{"formula": "Mg₄PdZn", "sg": "No. 12", "case": "ε_[010] = -1%, uniaxial", "xc": "PBE", "atomic volume [Å³ per atom]": 18.6}
{"formula": "full-Heusler TaFe₂Al", "xc": "PET-OMat-S (machine-learned potential)", "atomic volume [Å³ per atom]": 12.9}
{"formula": "NaYPb₂O₆", "sg": "No. 123", "xc": "PBEsol", "mass density [g cm⁻³]": 7.107, "average nearest-neighbor distance ⟨dNN⟩ [Å]": 2.257, "lattice parameter a [Å]": 4.108, "c lattice constant [Å]": 8.616, "average nearest-neighbor distance at the 6-coordinate Pb site [Å]": 2.134}
{"formula": "KZn4PO3", "sg": "P-6m2", "xc": "PBE", "electron effective mass [m_0]": 0.06}
{"formula": "CuPt-ordered InGaSb2", "sg": "R3m", "case": "at 2 GPa", "xc": "r2SCAN", "atomic volume [Å³ per atom]": 30.8}
{"formula": "FeZnPBr", "sg": "Pm", "xc": "PBE", "E_form [eV per atom]": -0.10}
{"formula": "ThNi5", "sg": "P6/mmm", "xc": "PBEsol", "net magnetic moment μ [μB per atom]": 0.16}
{"formula": "ZnIn2S4", "case": "sheet, +2.4% biaxial strain in its plane", "xc": "PBE", "lowest optical phonon frequency at Γ (imaginary shown as negative) [cm⁻¹]": 22.59}